We ran DFT-r2SCAN on Fe₂Ni₇ (space group P-62m) and found that its density of states within about 0.2 eV of the Fermi energy is 0.807 states/eV per atom, its spin polarization near the Fermi level is -65.50 % and its largest single-site spin moment (m_max) is 2.973 Bohr magnetons. We ran rev-vdW-DF2 on ordered Al₀.₅Ga₀.₅Te (space group P4/nmm) ((001)-plane biaxial strain: -1.5%, cell clamped out of plane) (remark: doubtful: the k-mesh, or the interpolation on it, may be too coarse) and found that its density of states within about 0.2 eV of the Fermi energy is 0.434 states/eV per atom. We ran r²SCAN+rVV10 on CoRuCuAl₂ (space group P4mm) (applied [001]–[100] shear of +5.4%) and found that its density of states within about 0.2 eV of the Fermi energy is 0.648 states/eV per atom, its energy relative to the unstrained structure is 15.60 meV atom⁻¹ and its shear stress component is 7.559 GPa. When La₂Pt₃Ag₃ (space group Amm2) is calculated with DFT-PBEsol, the density of states within about 0.2 eV of the Fermi energy is 0.487 states/eV per atom. When B2 LuZn (biaxial ε∥ = -0.8%, (001) plane) is calculated with DFT-r2SCAN, the density of states within about 0.2 eV of the Fermi energy is 0.644 states/eV per atom, the ⟨vF⟩ is 5.176 10⁵ m/s, the energy relative to the unstrained structure is 0.744 meV atom⁻¹ and the mean in-plane stress σ∥ (positive = tensile) is -0.711 GPa. We ran r²SCAN+rVV10 on Hf₂Ni₂SiGe₃ (space group Amm2) and found that its density of states within about 0.2 eV of the Fermi energy is 0.271 states/eV per atom. We ran r²SCAN+rVV10 on GeSbTe₃ (space group P2₁/m) (applied [010]–[100] shear of +0.75%) (remark: doubtful) and found that its density of states within about 0.2 eV of the Fermi energy is 0.532 states/eV per atom. When NpPt (space group Cmcm) (biaxial ε∥ = +3%, (001) plane) is calculated with optB88-vdW+SOC, the density of states within about 0.2 eV of the Fermi energy is 2.768 states/eV per atom, the largest single-site spin moment (m_max) is 3.236 Bohr magnetons and the largest orbital moment magnitude on any atom is 3.226 Bohr magnetons. We ran DFT-PBEsol on CoGeSi (space group P63/mmc) and found that its density of states within about 0.2 eV of the Fermi energy is 0.589 states/eV per atom. When CuInSTe (space group R3m) is calculated with WC, the density of states within about 0.2 eV of the Fermi energy is 0.286 states/eV per atom. We ran DFT-r2SCAN on hexagonal tungsten carbide (space group P-6m2) (biaxial ε∥ = +1.5%, (11-20) plane) and found that its density of states within about 0.2 eV of the Fermi energy is 0.124 states/eV per atom, its energy relative to the unstrained structure is 13.13 meV atom⁻¹ and its mean in-plane stress σ∥ (positive = tensile) is 13.32 GPa. We ran DFT-PBEsol on NbPt₂Se₄STe (space group Cm) and found that its density of states within about 0.2 eV of the Fermi energy is 0.425 states/eV per atom. When YPdAl₅ (space group P4/mmm) (uniaxially strained by -0.5% along [100]) is calculated with DFT-PBEsol, the density of states within about 0.2 eV of the Fermi energy is 0.313 states/eV per atom, the energy relative to the unstrained structure is 0.255 meV atom⁻¹ and the stress along the uniaxial loading direction (positive for tension) is -0.897 GPa. We ran DFT-HSE06 on Pt₃Ag₇ (space group C2/m) (biaxial ε∥ = +0.75%, (001) plane) and found that its density of states within about 0.2 eV of the Fermi energy is 0.238 states/eV per atom. When HfPdCuIn (space group F-43m) is calculated with LDA (VWN), the density of states within about 0.2 eV of the Fermi energy is 0.395 states/eV per atom and the ⟨vF⟩ is 5.135 10⁵ m/s. When ZrIr₂Co (space group P4/mmm) (biaxial ε∥ = -3.6%, (100) plane) is calculated with WC (remark: doubtful: the average over energy may be far from the value at the Fermi level itself, and can even change the other way), the density of states within about 0.2 eV of the Fermi energy is 0.881 states/eV per atom. When Ba₂CdGa₇ (space group P-4m2) is calculated with DFT-PBEsol, the density of states within about 0.2 eV of the Fermi energy is 0.303 states/eV per atom. When Fe₅Co₂Ni (space group Cmm2) (uniaxially strained by -2% along [100]) is calculated with DFT-r2SCAN, the density of states within about 0.2 eV of the Fermi energy is 0.677 states/eV per atom, the spin polarization near the Fermi level is -61.15 % and the largest single-site spin moment (m_max) is 2.724 Bohr magnetons. We ran BEEF-vdW on GaGeTe₃ (space group P2₁/m) and found that its density of states within about 0.2 eV of the Fermi energy is 0.402 states/eV per atom. When LiRuSe₃ (space group R-3) is calculated with AM05, the density of states within about 0.2 eV of the Fermi energy is 0.808 states/eV per atom. When GeSe (germanium selenide) (space group P6₃/mmc) (biaxial ε∥ = +2.4%, (10-10) plane) is calculated with DFT-PBEsol, the density of states within about 0.2 eV of the Fermi energy is 0.252 states/eV per atom, the ⟨vF⟩ is 5.371 10⁵ m/s, the energy relative to the unstrained structure is 7.704 meV atom⁻¹ and the mean in-plane stress σ∥ (positive = tensile) is 2.500 GPa. We ran DFT-HSE06 on InBiS₂ (space group R-3m) (biaxial ε∥ = +2.4%, (0001) plane) and found that its density of states within about 0.2 eV of the Fermi energy is 0.128 states/eV per atom. We ran DFT-PBEsol on Ti2Pd3NiGe3 (space group Amm2) (+3% biaxial strain in the (001) plane, other dimensions held) and found that its density of states within about 0.2 eV of the Fermi energy is 1.012 states/eV per atom, its energy relative to the unstrained structure is 26.78 meV atom⁻¹ and its mean in-plane stress σ∥ (positive = tensile) is 9.400 GPa. When TiNb₄ (space group C2/m) (uniaxially strained by +1.6% along [100]) is calculated with DFT (LDA), the density of states within about 0.2 eV of the Fermi energy is 1.479 states/eV per atom.